Calculated properties

InScZnO4 (R3m) by PW91 -> electron effective mass m* 0.27 mₑ
monoclinic Mo4SSe7 (Cm), ultrathin sheet, thickness of 2 layers by r²SCAN+D3(BJ) -> electron effective mass m* 0.54 mₑ
cubic Hf4Si3GeO16 (P-43m) by DFT (PBEsol) -> electron effective mass m* 0.70 mₑ
Ga2AlAsSb2 (Imm2) by WC (remark: doubtful: the gap is so narrow that the bands may be inverted) -> electron effective mass m* 0.03 mₑ
monoclinic Al3In3Ga2P2As6 (Pm) by DFT (PBE) -> electron effective mass m* 0.05 mₑ
monoclinic Li3GaIn2O6 (C2/m) by DFT (PBE) -> electron effective mass m* 0.33 mₑ
monoclinic HgZn3TeSe3 (Cm) by revPBE -> electron effective mass m* 0.06 mₑ
HfZrSiGeO8 (I-4) by DFT (PBEsol) -> electron effective mass m* 1.67 mₑ
trigonal ZnCd7Te8 (P3m1) by DFT (r2SCAN) -> electron effective mass m* 0.10 mₑ
SnPbZr6O8F12 (F-43m) by DFT (PBEsol) -> electron effective mass m* 1.02 mₑ
orthorhombic WMoSe4 (Pmma), ultrathin sheet, 1L by r²SCAN+rVV10 -> electron effective mass m* 0.43 mₑ
monoclinic Al4As3P (Cm) by DFT (PBEsol) (remark: doubtful) -> electron effective mass m* 0.42 mₑ
triclinic Ge6Se7S5 (P1) by DFT (LDA) -> electron effective mass m* 0.98 mₑ
rhombohedral InGaS2 (R3m) by DFT (PBEsol) -> electron effective mass m* 0.17 mₑ
monoclinic Rb2NaAgTi2O6 (C2) by LDA+U -> electron effective mass m* 0.86 mₑ
hexagonal Mg4AsBr3Cl2 (P-62m) by SCAN -> electron effective mass m* 0.29 mₑ